| compound | space group | system | method | ⁶⁹Ga nuclear quadrupole coupling eQV_zz/h [MHz] | spin-up minus spin-down electron count in the atom's Voronoi cell [electrons] |
|---|---|---|---|---|---|
| wurtzite GaN | P63mc | interstitial Pt, charge +1, spin 1/2, about C1 symmetry, nucleus: Ga with 4 N at 1.89 to 2.05 Å and 1 Pt at 2.48 Å, 2.48 Å from the atom with the most spin | DD-PBE0 on HSE06 geometries | -30.3 | 0.003 |